Computed values

Formula & Symmetry & System & Theory & Remark & Result \\
\hline
an adlayer of NO on Ir(111) & - & 1.03 nm² cell & RPBE//rev-vdW-DF2 & - & average adsorption energy per adsorbate at a coverage of 1.0 nm⁻² (negative if bound) -1.55 eV; average adsorption energy per adsorbate at a coverage of 3.9 nm⁻² (negative if bound) -1.49 eV; average adsorption energy per adsorbate at a coverage of 5.8 nm⁻² (negative if bound) -1.51 eV; average adsorption energy per adsorbate at a coverage of 7.8 nm⁻² (negative if bound) -1.47 eV; average adsorption energy per adsorbate at a coverage of 9.7 nm⁻² (negative if bound) -1.40 eV; average adsorption energy per adsorbate at a coverage of 11.6 nm⁻² (negative if bound) -1.34 eV \\
NiSi & Pnma & randomly placed P atoms on Si sites, 6.2 per 100 lattice sites, or 12% of the Si sites & r2SCAN on PBEsol geometries & - & approx. Ni share of PDOS(E$_F$) 80 %; approx. Si share of PDOS(E$_F$) 16 %; approx. P share of PDOS(E$_F$) 4 % \\
AlN(10$\bar{1}$0) passivated with NH$_2$ on Al and H on N, one on each top-layer atom & - & reaction N-AlMe2* + NH3 + NH3 → N-AlMe(NH2)* + CH4 + NH3 (co-reactant's ligand exchange; following N-H* + AlMe3 → N-AlMe2* + CH4; the grafted Al is bonded to one N and one NH2 of the surface), 0.93 nm² surface cell & r2SCAN+rVV10 & - & Al-N bond length of the newly formed bond in the product 1.83 Å \\
first transition state in the aqueous cleavage of the Si-C bond of SiF3-CH2SiH3 (a cluster model of SiC or SiCO) by HF2⁻ & - & 3 further explicit waters, etchant at 1 mol/L, associative path; at this point: Si-F forms & ωB97M-V/SMD//B3LYP-D4 & - & Si-C Wiberg bond order (bond to the leaving group) 0.82; IAO partial charge of the central Si 1.99 e; IAO charge on the leaving C -1.14 e; Wiberg bond index (WBI) for the incipient Si–F bond 0.14 \\
disilicon dinitride oxide (Si$_2$N$_2$O) & Cmc2$_1$ & $\mathrm{V_{O}}$-$\mathrm{C_{N}}$ complex, charge 0, spin 1/2, about C1 symmetry, nucleus: C with 3 Si at 1.81 to 1.84 Å, part of the defect and with the most spin & r2SCAN on HSE06 geometries & in a test radical the isotropic part was over 25% off the all-electron value & isotropic HFCC for ¹³C 107 MHz; dipolar part of the ¹³C hyperfine interaction, (A∥ − A$_{iso}$)/2 65.9 MHz \\
a-InGaO (In:Ga = 1:1) & - & In atom (bonded to 6 O; 3.64 Å from the defect) at interstitial H (charge -1; as H on metal; nearest metals In at 1.9 Å, In at 2.3 Å, In at 2.7 Å, In at 3.2 Å and Ga at 3.4 Å) & DFT (r2SCAN) & such values missed their lab check, which had only other elements; a learned potential made the glass; usually not the lowest form at this charge & C_Q(¹¹⁵In) -357 MHz; quadrupolar asymmetry parameter η$_Q$ 0.37 \\
gaseous VMe3 & - & name: trimethylvanadium & ωB97X-D3(BJ) & - & V–C distance (center to ligand) 2.055 Å; smallest angle subtended at vanadium by two bonded carbon atoms 119 degrees; maximum C–V–C valence angle 120 degrees \\
near-interface regular oxygen atom, a-Al$_2$O$_3$ on a-InGaZn$_4$O$_7$ & - & 1.4 Å into the amorphous InGaZn4O7 from interface 2, total charge +1, reaction: O-H → H on another O, sought towards the channel's middle & HISS + transition-state theory with a kT/h prefactor & one path at one site in one model; not checked against measurements & base-10 logarithm of the reverse rate constant (s⁻¹) including zero-point energy at 125 °C 5.7; base-10 logarithm of the reverse rate constant (s⁻¹) including zero-point energy at 400 °C 8.9 \\
one W atom on a substrate-free 1H-NbS$_2$ single layer with an isolated S vacancy in the upper atomic plane of S & - & at the saddle point for penetration through the sheet & rev-vdW-DF2 & - & energy required to deform the sheet 4.00 eV \\
amorphous InGaZnO$_4$ cooled from the melt at 3 K/ps & - & O atom (bonded to 2 In and 1 Zn; 3.36 Å from the defect) at an O vacancy (charge +2; the missing O was bonded to 1 In and 2 Ga; nearest metals Ga at 2.4 Å, Zn at 2.7 Å, Ga at 2.7 Å, In at 2.8 Å and Zn at 2.8 Å) & DFT (r2SCAN) & not checked against measurements; a learned potential made the glass; without the cell's charged background, about 0.2 eV higher per unit of positive charge; with the core hole its sign may differ & initial-state O 1s binding energy relative to the average for oxygen in the defect-free film -0.48 eV; initial-state ΔBE(O 1s) vs. the same atom without the defect 0.01 eV \\
amorphous Al$_2$O$_3$ with 7.2×10¹⁴ OH/cm² & - & reaction [C6H5N]H* + Hf(NMe2)4 → [C6H5N]Hf(NMe2)3* + HNMe2 (Hf(NMe2)4 = tetrakis(dimethylamido)hafnium) at a full inhibitor layer of aniline (bound by aniline + OH* → C6H6N* + H2O; 4.5 per nm²), less one molecule per cell,, in-plane cell area 1.11 nm², pressure of the gas 10 Pa & transition-state theory on ωB97M-V//r2SCAN+rVV10 & not checked against measurements; one patch of a glass that a learned potential made; the slab has a lower form; with estimated vibrations & Arrhenius activation energy for reaction from the adsorbed state (250 °C) 1.68 eV; log10 of the surface reaction rate constant relative to the adsorbed state, k in s⁻¹, T = 250 °C -7.3; log10(k$_{rev}$/s⁻¹) at 250 °C 6.7; log10 of the reaction probability per impingement at T = 250 °C -19.3 \\
hydroxylated monoclinic HfO$_2$(001) with 7.6 bridging OH/nm² & - & reaction O-H* + Sn(NMe2)4 → O-Sn(NMe2)3* + HNMe2 (first ligand exchange), 1.06 nm² surface cell & ωB97M-V//r2SCAN+rVV10 & not checked against measurements & reactant adsorption energy (negative if bound) -2.09 eV; energy change on going from the separated reactants to the separated products -1.66 eV; energy of the separated products relative to the separated reactants, at the best site found -2.35 eV; E(adsorbed products) − E(separated reactants), before desorption -2.26 eV; product desorption energy 0.59 eV \\
gaseous Ir(iPr-amd)(CO) & - & name: carbonyl(N,N'-diisopropylacetamidinato)iridium & ωB97X-D3(BJ) & - & energy of zero-point vibrations 6.942 eV \\
Mo self-diffusion along the coincidence interface of Mo(110) with N-terminated WC-type TaN(0001) & - & matched at 15:14 surface cells, rotated by 0.4°, TaN strained by 1.4% and -0.7% & DFT (r2SCAN) & this method missed its lab check; an idealized interface; may depend on the cell's width & E$_m$ of the Mo self-interstitial along [$\bar{1}$11] 4.04 eV; E$_m$ of the Mo self-interstitial along [1$\bar{1}$2] 4.04 eV \\
non-crystalline As$_2$Se$_3$ & - & reaction As-As + H2O → As-OH + H-As of one molecule with one As-As bond, at one 2.52 Å bond picked for a low transition state, with the attacked As bonded to 2 Se and 1 As, and the leaving As to 2 Se and 1 As at angles of 86° and 96° to the bond & r2SCAN on r2SCAN+rVV10 geometries & barely checked against measurements; a learned potential made the glass; other bonds change too; probably about 0.2 eV too low, to judge by coupled cluster on molecules; the highest of 2 saddles & energy barrier relative to the most stable pre-reaction complex at the bond 0.72 eV \\
[110]-axis ATGB with a 70.5° tilt angle and (0 0 1)/($\bar{2}$ 2 1) boundary planes in CsCl-structure RuAl & - & - & r2SCAN + Landauer transport & this method missed its lab check on pure metals' clean boundaries; without spin, though a magnetic state lies lower & RA 1.74 fΩ m²; R̄ (incident from (0 0 1) grain) 68.6 %; R̄ (incident from ($\bar{2}$ 2 1) grain) 70.8 %; Landauer conductance per unit cross-sectional area 0.4001 ×10¹⁵ S/m² \\
HF-adsorbed α-cristobalite SiO$_2$(101) (1.2 molecules/nm² on a surface already bearing 4.9 F/nm²) & - & 1.63 nm² surface cell & r2SCAN+rVV10 & a rebuilt layer, which a real surface needn't reach; from a provisional projection & ICOHP(H-O), mean for added H bonded to 1 O -9.33 eV; mean BO(H–O) by ICOBI, added H bonded to 1 O 0.80 \\
[Zn(OH)$_2$(H$_2$O)$_3$] in water & - & distorted trigonal bipyramidal, singlet & B3LYP-D4/C-PCM with no outer waters & - & O-H bond distance (most positive H) 0.972 Å; zero-point vibrational energy (ZPVE) 251.2 kJ/mol; CN_Zn 5 \\
gaseous Ti(allyl)Cl3⁺ & - & doublet, rearranged, cation of: (allyl)trichlorotitanium & ωB97X-D3(BJ) & - & smallest Ti–C separation 2.431 Å; smallest Ti–Cl separation 2.162 Å \\
H-terminated Si$_{0.5}$Ge$_{0.5}$(100)-(2×1) (one H per dimer atom) & - & reaction Si-H* + Ru(tmm)(CO)3 → Si-Ru(CO)3(tmm·H)* (Ru(tmm)(CO)3 = tricarbonyl(trimethylenemethane)ruthenium), 1.22 nm² supercell & HSE06-D3(BJ)//r2SCAN+rVV10 & not checked against measurements; one random arrangement of the alloy & ΔE$_{rxn}$ (separated reactants → adsorbed products) -1.04 eV \\
step HI* + O* → OH* + I* on the (111) facet of Mo & - & - & RPBE//rev-vdW-DF2 & - & transition-state energy relative to the separately adsorbed reactants 0.03 eV \\
unimolecular decomposition of Si(SiH$_3$)F$_2$(g) to Si(SiH$_3$)F(g) and F(g) & - & - & CCSD(T)//ωB97X-D3(BJ) & not checked against measurements & bond dissociation energy at 0 K 5.38 eV \\
clean (100)-oriented TiN surface & - & Cl atom (in Cl3Si; bonded to Si) of reacted SiCl4 (split into Cl3Si (on Ti) and Cl (on Ti)), surface concentration Γ = 0.86 nm⁻² & r2SCAN on r2SCAN+rVV10 geometries & other products may be lower; a charge-transfer final state, so the main line may lie higher & Bader charge on core-ionised Cl, counting the hole's positive charge -0.06 e; increase in the adsorbate's Bader electron population with the core hole (an overestimate of the charge transfer) 0.54 \\
diamond cubic Si & Fd-3m & interstitial Ta, charge +1, spin 1, about C3v symmetry, nucleus: Si with 4 Si at 2.33 to 2.36 Å, 4.82 Å from the atom with the most spin, mean of 3 alike & hybrid DFT (HSE06) & the ground state is unsure; sensitive to the k-mesh; the isotropic part lacks core polarization & ²⁹Si A-tensor principal component of least magnitude -14.5 MHz; ²⁹Si principal hyperfine coupling constant (intermediate in magnitude) -14.7 MHz; ²⁹Si principal hyperfine coupling constant of largest magnitude -19.6 MHz \\
O vacancy with added 2 H near the interface of amorphous Al2O3 on β-Ga2O3(-201) & - & a-Al$_2$O$_3$ side of interface 1, d = 1.1 Å & hybrid DFT (HSE06) & one site in one model; a lower structure may be missing; includes a wider rearrangement of the stack; not checked against measurements & E$_{bind}$(2 H) referenced to free atoms, positive for binding, q = +2 for both initial and final states 5.22 eV; binding energy (positive if bound) relative to 2 free H atoms (Fermi level at mid-gap of β-Ga2O3) 5.22 eV \\
clean Ge(001)-(2×1) & - & reaction Si2H6(g) → Si2H5* + H* (dissociative adsorption; Si2H5 goes to the Sn atom and H to the Ge atom) at neighbouring atoms of two dimers in one row (bare Ge and bare Sn), 2.56 nm² surface cell & r2SCAN+rVV10 & - & ZPE correction to the activation barrier, relative to the adsorbed state -0.09 eV; zero-point energy correction to the transition-state energy relative to the separated reactants -0.06 eV; change in the pre-reaction adsorption energy on including ZPE 0.02 eV; zero-point correction to ΔE$_{rxn}$, from the separated reactants to the product 0.00 eV \\
Mo-site W paired with a neighbouring Te vacancy in free-standing ML 2H-MoTe$_2$ & - & - & rev-vdW-DF2 & not checked against measurements & E$_b$ (neutral pair from neutral constituents, > 0 is attractive) 0.05 eV \\
diamond (carbon) & - & point defect $\mathrm{O_{C}}$, charge +1, spin 1/2, about C3v symmetry, nucleus: C with 4 C at 1.48 to 1.54 Å, 1.48 Å from the atom with the most spin, mean of 3 alike & r2SCAN on HSE06 geometries & in a test radical the isotropic part was over 25% off the all-electron value & isotropic HFCC for ¹³C -28.1 MHz; dipolar part of the ¹³C hyperfine interaction, (A∥ − A$_{iso}$)/2 1.15 MHz \\
aqueous cleavage of the Si-O bond of Si(OH)3-OAs(OH)2 (a cluster model of arsenic-doped oxide) by water (helped by H3PO4) & - & 3 additional explicit H₂O, etchant at 1 mol L⁻¹, alternative pathway (associative) rather than the lowest found & ωB97M-V/SMD//B3LYP-D4 & this method missed its lab check & overall free-energy barrier ΔG‡ (25 °C, largest climb from the reactants or any earlier minimum) 78.4 kJ/mol \\
aqueous Si(OH)F$_2$-OSiH$_3$ + H$_3$PO$_4$ reaction (Si–O cleavage, SiO$_2$ cluster model) & - & microsolvated by 3 extra waters, 1 mol/L etchant, associative route & ωB97M-V/C-PCM//B3LYP-D4 & this method missed its lab check; in ωB97M-V/SMD it lies below a neighboring minimum, so is no barrier from that side & free energy of the hydrogen-transfer transition state TS2 with respect to the isolated reactants at 25 °C 48.1 kJ/mol \\
amorphous multicomponent oxide with In, Ga and Zn cations in a mole ratio of 2:3:1 & - & O atom (of a hydroxyl; neighbours Ga at 2.00 Å (which has 4 O), In at 2.28 Å (5 O), Zn at 2.37 Å (5 O); H at 0.974 Å; 0.97 Å from the defect) at interstitial H (charge +1; as a hydroxyl; nearest metals Ga at 2.4 Å, Zn at 2.8 Å, In at 2.8 Å, In at 3.4 Å and In at 3.5 Å) & LAK ΔSCF on r2SCAN geometries & a learned potential made the glass; without the cell's charged background, about 0.2 eV higher per unit of positive charge & O 1s XPS binding energy shift vs. the mean over O atoms in the defect-free film 2.20 eV \\
B$_2$C$_2$Lu & P4/mbm & DFT-r2SCAN optimised crystal structure & r2SCAN + Boltzmann transport with a constant mean free path & this method missed its lab check & Hall carrier concentration n$_H$ at 295 K (from the magnitude of the mean R$_H$) 2.28 ×10²² cm⁻³; Hall-effect mobility at 295 K per nm of carrier mean free path 1.80 cm² V⁻¹ s⁻¹ \\